Computed values

An O atom (bonded to 1 Ga and 2 Zn; 3.86 Å from the defect) at an O vacancy (charge +2; the missing O was bonded to 3 In and 1 Zn; nearest metals In at 2.1 Å, Zn at 2.1 Å, In at 2.3 Å, In at 2.7 Å and In at 3.3 Å) in amorphous multicomponent oxide with In, Ga and Zn cations in a mole ratio of 2:1:2 was studied in DFT (r2SCAN) (remark: such values missed their lab check; a learned potential made the glass), where its nuclear quadrupole coupling constant C_Q of ¹⁷O equals 2.40 MHz and its asymmetry ηQ of the quadrupole coupling tensor equals 0.47.
Within r2SCAN on PBEsol geometries, a random distribution of nitrogen vacancies in zirconium nitride (Fm-3m, #225) (concentration 12% on the nitrogen sublattice, 5.8 per 100 sites overall) is found to have an approximate percentage of the projected density of states at EF on Zr atoms of 85 % and an approximate percentage of the projected density of states at EF on N atoms of 15 %.
the (010) 180° DW in polar Pca21-phase ZrO2 (with the tetragonal pattern reversed and the polar layers shifted by half a cell, strained across the polar axis by 0% along a and +3% along b) was studied in r2SCAN+rVV10 (remark: not checked against measurements; the cell's two walls differ), where its domain wall energy density equals 275.9 mJ/m², its wall-migration barrier for the entire wall advancing one step, each O staying in its own cation tetrahedron equals 231.7 mJ/m² and its E_crit for rigid DW motion (0 K, O remaining in its cation tetrahedron) equals 28 MV/cm.
C replacing O in rutile tin dioxide (charge +2, C1 symmetry, local vibrational mode: the 2nd highest of 3, mainly a stretch of O-C) was studied in DFT (r2SCAN) (remark: its lab check passed, but had no case like this), where its harmonic isotopic shift Δν relative to ¹²C on ¹³C labeling of the defect's C atom equals -31.7 1/cm and its ¹⁶O → ¹⁸O isotope shift of the harmonic frequency for an O atom 1.31 Å from the defect C atom equals -23.3 1/cm.